Computed values

W8Pt [I4/mmm]; PBEsol; volume 15.7 Å³ per atom